r2SCAN with a full core hole predicts that an O atom (neighbours Ga at 1.80 Å (which has 4 O), Zn at 2.00 Å (5 O), In at 2.11 Å (6 O)) in a-InGaZnO4 obtained at a quenching rate of 270 K ps⁻¹ (melt-quench model no. 7, without defects, 1 eV smearing, energy calibration from the experimental ZnO peak position) (remark: such values missed their lab check; a learned potential made the glass) has an onset of the O K-edge absorption (where the cross-section reaches 0.25 Mb) of 531.83 eV, a centroid of the O K-edge absorption (over 528 to 548 eV) of 538.39 eV, a peak energy of the O K-edge absorption (1st of 3 peaks) of 534.3 eV, a peak energy of the O K-edge absorption (2nd of 3 peaks) of 538.5 eV and a peak energy of the O K-edge absorption (3rd of 3 peaks) of 541.1 eV. r2SCAN with a full core hole gives an O atom (neighbours Ga at 1.82 Å (which has 4 O), Ga at 1.88 Å (4 O), Zn at 1.96 Å (3 O); 2.97 Å from the defect) at an O vacancy (charge 0; the missing O was bonded to 1 In and 2 Zn; nearest metals Zn at 1.8 Å, In at 1.8 Å, Zn at 1.8 Å, In at 3.4 Å and In at 3.4 Å) in amorphous oxide with a metal composition of In:Ga:Zn = 1:3:2 (1 eV line broadening, absolute energy scale set by the measured peak of ZnO) (remark: such values missed their lab check; a learned potential made the glass) an onset of the O K-edge absorption (where the cross-section reaches 0.25 Mb) of 532.56 eV, a centroid of the O K-edge absorption (over 528 to 548 eV) of 538.71 eV, a peak energy of the O K-edge absorption (1st of 2 peaks) of 534.0 eV and a peak energy of the O K-edge absorption (2nd of 2 peaks) of 537.0 eV. LAK with a full core hole on r2SCAN geometries gives an O atom (neighbours Ga at 1.87 Å (which has 4 O), Zn at 1.96 Å (4 O), Zn at 2.04 Å (5 O), Zn at 2.08 Å (4 O)) in amorphous In-Ga-Zn oxide (In:Ga:Zn = 5:1:3) (defect-free, quenched sample 5, 1 eV broadening, energy scale calibrated to ZnO's measured peak) (remark: such values missed their lab check; a learned potential made the glass) an onset of the O K-edge absorption (where the cross-section reaches 0.25 Mb) of 532.60 eV, a centroid of the O K-edge absorption (over 528 to 548 eV) of 538.59 eV, a peak energy of the O K-edge absorption (1st of 2 peaks) of 534.9 eV and a peak energy of the O K-edge absorption (2nd of 2 peaks) of 545.1 eV. r2SCAN with half a core hole predicts that an O atom (neighbours Ga at 1.89 Å (which has 4 O), Zn at 1.92 Å (4 O), In at 2.08 Å (5 O)) in amorphous In-Ga-Zn oxide (In:Ga:Zn = 1:1:2) (defect-free, quenched sample 5, 1 eV broadening, energy scale calibrated to ZnO's measured peak) (remark: such values missed their lab check; a learned potential made the glass) has an onset of the O K-edge absorption (where the cross-section reaches 0.25 Mb) of 531.80 eV, a centroid of the O K-edge absorption (over 528 to 548 eV) of 538.84 eV, a peak energy of the O K-edge absorption (1st of 2 peaks) of 534.9 eV and a peak energy of the O K-edge absorption (2nd of 2 peaks) of 537.4 eV. LAK with a full core hole on r2SCAN geometries predicts that an O atom (neighbours Zn at 2.05 Å (which has 5 O), In at 2.07 Å (5 O), In at 2.20 Å (5 O), In at 2.38 Å (6 O); 3.78 Å from the defect) at an O vacancy (charge 0; the missing O was bonded to 3 In and 1 Zn; nearest metals Zn at 1.8 Å, In at 1.8 Å, In at 2.5 Å, In at 2.7 Å and Zn at 3.8 Å) in amorphous indium zinc oxide with an atomic In:Zn ratio of 2:1 (1 eV line broadening, absolute energy scale set by the measured peak of ZnO) (remark: such values missed their lab check; a learned potential made the glass) has an onset of the O K-edge absorption (where the cross-section reaches 0.25 Mb) of 531.03 eV, a centroid of the O K-edge absorption (over 528 to 548 eV) of 537.95 eV, a peak energy of the O K-edge absorption (1st of 2 peaks) of 534.6 eV and a peak energy of the O K-edge absorption (2nd of 2 peaks) of 537.8 eV. LAK with a full core hole on r2SCAN geometries gives an O atom (neighbours Ga at 1.91 Å (which has 5 O), In at 2.06 Å (6 O), In at 2.14 Å (6 O)) in amorphous indium gallium oxide with an atomic In:Ga ratio of 2:1 (melt-quench model no. 7, without defects, 1 eV smearing, energy calibration from the experimental ZnO peak position) (remark: such values missed their lab check; a learned potential made the glass) an onset of the O K-edge absorption (where the cross-section reaches 0.25 Mb) of 531.76 eV, a centroid of the O K-edge absorption (over 528 to 548 eV) of 538.43 eV, a peak energy of the O K-edge absorption (1st of 3 peaks) of 533.8 eV, a peak energy of the O K-edge absorption (2nd of 3 peaks) of 538.6 eV and a peak energy of the O K-edge absorption (3rd of 3 peaks) of 540.2 eV. r2SCAN with a full core hole gives an O atom (neighbours Ga at 1.90 Å (which has 5 O), Ga at 1.98 Å (4 O), In at 2.11 Å (5 O), Zn at 2.20 Å (5 O); 2.47 Å from the defect) at an O vacancy (charge 0; the missing O was bonded to 2 In and 2 Ga; nearest metals Ga at 1.6 Å, In at 1.8 Å, In at 2.5 Å, Ga at 2.8 Å and Zn at 2.9 Å) in amorphous oxide with a metal composition of In:Ga:Zn = 2:3:1 (1 eV line broadening, absolute energy scale set by the measured peak of ZnO) (remark: such values missed their lab check; a learned potential made the glass) an onset of the O K-edge absorption (where the cross-section reaches 0.25 Mb) of 532.00 eV, a centroid of the O K-edge absorption (over 528 to 548 eV) of 538.48 eV, a peak energy of the O K-edge absorption (1st of 4 peaks) of 535.1 eV, a peak energy of the O K-edge absorption (2nd of 4 peaks) of 537.2 eV, a peak energy of the O K-edge absorption (3rd of 4 peaks) of 539.5 eV and a peak energy of the O K-edge absorption (4th of 4 peaks) of 545.5 eV. r2SCAN with a full core hole gives an O atom (neighbours Ga at 1.87 Å (which has 5 O), In at 2.03 Å (5 O), In at 2.03 Å (6 O)) in amorphous In-Ga-Zn oxide (In:Ga:Zn = 3:1:1) (defect-free, quenched sample 7, 1 eV broadening, energy scale calibrated to ZnO's measured peak) (remark: such values missed their lab check; a learned potential made the glass) an onset of the O K-edge absorption (where the cross-section reaches 0.25 Mb) of 531.68 eV, a centroid of the O K-edge absorption (over 528 to 548 eV) of 538.90 eV, a peak energy of the O K-edge absorption (1st of 5 peaks) of 533.3 eV, a peak energy of the O K-edge absorption (2nd of 5 peaks) of 537.2 eV, a peak energy of the O K-edge absorption (3rd of 5 peaks) of 540.2 eV and a peak energy of the O K-edge absorption (4th of 5 peaks) of 543.2 eV.